First-principles data

According to HSE06, C on N's site next to Ge on Al's site in wurtzite AlN (P63mc) (charge -1, spin 1/2, about Cs symmetry, nucleus: Al with 4 N at 1.86 to 1.92 Å, 3.15 Å from the atom with the most spin) (remark: this charge is never the stable one) has a ²⁷Al quadrupolar coupling constant of 4.78 MHz, an EFG asymmetry (V$_{xx}$ − V$_{yy}$)/V$_{zz}$ of 0.40, an atomic spin population (Voronoi partitioning) of 0.013 electrons, a l = 0 projected spin population in the atom's PAW sphere of 0.002 electrons, a PAW-sphere p spin population of the atom of 0.003 electrons and an atomic d spin population ρ$_{d}$ (PAW sphere) of 0.002 electrons.